DFT results

## Mg2Ir5CoB2 [P4/mbm], neutral H interstitial, 40-atom cell, from the pure elements
r²SCAN results
formation energy: 0.3 eV

## BaTiO<sub>3</sub> (BTO) [Amm2], Cr on the Ti site, 1 in 8
HSE results
calculated gap between filled and empty levels: 2.539 eV
net spin moment of the cell: 2 μB
largest spin moment on one atom: 1.727 μB

## RuRh<sub>2</sub>Pt [I4/mmm]
GGA-PBEsol results
lowest optical phonon at the zone centre (negative if imaginary): 168.7 cm⁻¹

## InAl<sub>4</sub>P<sub>2</sub>As<sub>3</sub> [I-4m2], neutral Al-on-As antisite defect (next to 2 Al and 2 In), 30-atom cell, from the pure elements
r²SCAN results
formation energy: 3.4 eV

## CoAl (cobalt aluminide) [P2<sub>1</sub>3], (001) facet, 9.1 Å film
GGA-PBEsol results
mean distance to the nearest neighbour: 2.360 Å
distance between the film's outermost nuclei: 7.668 Å
shortest distance between two atoms: 2.312 Å

## TaIrSi [Pnma], Mn substituting for Ta, 1 in 8
HSE results
substitution energy: 1.4 eV

## ZrTiNi<sub>4</sub>Al<sub>2</sub> [P4/mmm]
PET-OMat-S (machine-learned potential) results
volume: 14 Å³ per atom

## NiGeO<sub>3</sub> [R-3], (11-20) facet, 9.9 Å film
HSE results
net magnetic moment: 0.4 μB per atom

## K2NiF4-type barium orthostannate, Sc on the Ba site, 1 in 10
r²SCAN results
remark: doubtful: a missing or small moment may come from starting with too little spin, or none
substitution energy: 1.3 eV

## Ta<sub>4</sub>NiP [P4/mcc]
HSEsol results
calculated band gap: 0.0 eV

## CaZn3Al [I4mm], Ni substituting for Zn (4-fold site), 1 in 15
GGA-PBEsol results
density of states within about 0.4 eV of the Fermi level: 0.440 states/eV per atom

## Zr<sub>3</sub>Cr<sub>2</sub>N<sub>5</sub> [C2/m], (100) facet, 4.4 Å film
HSE12s results
calculated band gap: 0.0 eV

## SrSnF6 [Fm-3m], (001) surface, 13.1 Å film
HISS+SOC results
calculated smallest direct gap: 8.666 eV

## LaVO<sub>4</sub> (lanthanum vanadate) [I4<sub>1</sub>/a], (001) facet, 5.9 Å film
HISS results
calculated smallest direct gap: 5.751 eV

## Rb<sub>4</sub>CaBr<sub>6</sub> [R-3c], neutral Rb vacancy (6-fold site), 44-atom cell, from the pure elements
GGA-PBEsol results
formation energy: 4.6 eV

## Cu<sub>3</sub>FeS<sub>4</sub> [I-42m], Sb on the Fe site, 1 in 4
GGA-PBEsol results
density of states within about 0.4 eV of the Fermi level: 0.536 states/eV per atom
spin polarisation near the Fermi level: 17.20 %
net spin moment of the cell: 8.745 μB
largest spin moment on one atom: 2.579 μB